Computed values

Compound; Space group; System; Theory; Remark; Result
trigonal Ti4Nb3Pt2; P-3m1; (0001) facet, film 8.4 angstroms in thickness; r2SCAN+SOC; -; theoretical band gap 0.0 eV
orthorhombic hafnium(IV) oxide; Pbcn; (100) facet, film 9.8 angstroms in thickness; SevenNet-l3i5 (machine-learned potential); -; surface energy 1.7 J/m2
rhombohedral ScPt4Al3; R-3m; (11-20) facet, film 4.3 angstroms in thickness; HSE06 hybrid DFT; doubtful; density of states within about 0.2 eV of the Fermi level 0.418 states/eV per atom
rock-salt lead monotelluride; -; (110) facet, film 11.4 angstroms in thickness; SevenNet-l3i5 (machine-learned potential); -; surface energy 0.4 J/m2
orthorhombic Ag2CdSiS2Se2; Fmm2; -; optPBE-vdW; -; hole mass (harmonic mean over directions) 0.696 m_e
monoclinic La2PdIn2; C2/m; (010) facet, film 4.0 angstroms in thickness; HSE06 hybrid DFT; -; density of states within about 0.2 eV of the Fermi level 0.751 states/eV per atom
monoclinic tungsten diarsenide; C2/m; Ga_W, sublattice concentration 1/12; r2SCAN+SOC; doubtful: it includes the strain energy of another functional's geometry; substitution energy 1.4 eV
rhombohedral thallium arsenic selenide; R3m; neutral Se_As, relative to the pure elements, supercell of 28 atoms; rev-vdW-DF2; doubtful: it includes the strain energy of another functional's geometry; defect formation energy 1.0 eV
orthorhombic Hf8SbAs3; Amm2; -; PET-MAD-S 1.6 (machine-learned potential); -; volume 20 Å³/atom
orthorhombic HfNb2IrO8; Cmmm; -; HSE06 hybrid DFT; -; density of states within about 0.4 eV of the Fermi level 0.120 states/eV per atom
monoclinic RaN2; C2/c; -; GGA-PBEsol; -; volume 19 Å³/atom
tetragonal MnNiP; P4/nmm; -; PET-OMat-S (machine-learned potential); -; "elastic constant C44 75.69 GPa; Poisson's ratio (Hill average) 0.291; longitudinal speed of sound in a polycrystal 6.471 km/s; transverse speed of sound in a polycrystal 3.515 km/s; elastic Debye temperature 518.4 K"
rhombohedral Mo3RuGe4; R3; -; GGA-PBEsol; -; volume 15 Å³/atom
β-distrontium silicate; P21/c; Cd_Si, sublattice concentration 1/4; AM05; doubtful: it includes the strain energy of another functional's geometry; substitution energy 11.1 eV
orthorhombic Sr4Zn3Si; Pmm2; -; optB88-vdW; -; density of states within about 0.4 eV of the Fermi level 0.743 states/eV per atom
hexagonal Pd3Ga; P63/mmc; -; PBEsol+DMFT; -; "largest lasting moment of a d shell in the paramagnet 0.021 μB; largest instantaneous moment of a d shell 0.705 μB; mass enhancement of the quasiparticles 1.047"
orthorhombic WMoSiGe3; Amm2; As_Ge (next to 2 Ge, 3 Mo, 3 Si and 2 W), sublattice concentration 1/18; HSE12; -; density of states within about 0.4 eV of the Fermi level 0.119 states/eV per atom
Hf5TiRh8In2; P2/m; -; HISS; doubtful: it includes the strain energy of another functional's geometry; energy of mixing from Hf3Rh4In and Ti3Rh4In in the R-3m structure 3.757 meV/atom
tetragonal YCu4P2; P42/mnm; (001) facet, film 7.5 angstroms in thickness; HSE06 hybrid DFT; -; theoretical band gap 0.0 eV
monoclinic In6P5As; C2; (100) facet, film 12.5 angstroms in thickness; HISS; doubtful: it includes the strain energy of another functional's geometry; surface energy 0.8 J/m2
monoclinic SnSi8C; Cm; neutral v_Si (site 7 of 8), relative to the pure elements, supercell of 30 atoms; HSE06 hybrid DFT; doubtful: it includes the strain energy of another functional's geometry; defect formation energy 1.6 eV
Sc2Au4ZnGa; R-3m; (11-20) surface, 6.9 Å film; r2SCAN meta-GGA; -; work function 4.1 eV
cubic strontium aluminum niobate; Fm-3m; Zr_Nb, sublattice concentration 1/4; r2SCAN meta-GGA; doubtful; substitution energy 0.9 eV
SrCu2SiS4; I-42m; (100) surface, 12.3 Å film; r2SCAN meta-GGA; -; electron affinity 3.1 eV
orthorhombic LaHfCo10; Pmmm; neutral La_i, 24-atom simulation cell; GGA-PBEsol; -; "density of states within about 0.4 eV of the Fermi level 1.354 states/eV per atom; spin polarisation near the Fermi level -53.65 %; net spin moment of the cell 22.75 μB; largest spin moment on one atom 1.522 μB"
monoclinic Zn7S3TeSe3; Cm; -; HSE06 hybrid DFT; -; theoretical band gap 1.9 eV
rhombohedral Ga5N2PAs2; R3m; -; r2SCAN meta-GGA; -; energy of formation -0.2 eV/atom
rhombohedral H3SeBr; R3m; -; PBEsol+D3; doubtful: it relaxed to a cell whose proportions differ from the given one's by over 8%; volume 15 Å³/atom
orthorhombic Ca2Ir2Ni; Immm; (100) facet, film 4.3 angstroms in thickness; r2SCAN meta-GGA; -; work function 3.1 eV
tetragonal Ca2TiRh4As3; P-4m2; Pb_As (4-fold site), sublattice concentration 1/9; r2SCAN+rVV10; -; density of states within about 0.4 eV of the Fermi level 0.600 states/eV per atom
tetragonal ScZrTe; P4/nmm; (101) facet, film 10.9 angstroms in thickness; vdW-DF; -; density of states within about 0.2 eV of the Fermi level 1.205 states/eV per atom
La2CoPdGe2N2; P-4m2; -; GGA-PBEsol; -; volume 16 Å³/atom